Simulation summary

Crystal  Case  Functional  Total intrinsic atomic orbital (IAO) charge on the outer waters [e]
[Ru(C6H4O2)3]3− in water  octahedral, doublet, ligand bound by 6 phenolic O; ligand, in any protonation state: catecholate  ωB97M-V/SMD//B3LYP-D4 with 12 explicit outer waters  -0.83
aqueous [Au(C2H7NO)(OH)]  linear, singlet, ligand bound by 1 amine N, protonated at alcohol O; ligand, in any protonation state: ethanolamine  ωB97M-V/SMD//B3LYP-D4 with 12 explicit outer waters  -0.21
[TiF(OH)4]²⁻ in aqueous solution  trigonal bipyramidal, doublet  ωB97M-V/SMD//B3LYP-D4 with 12 explicit outer waters  -0.75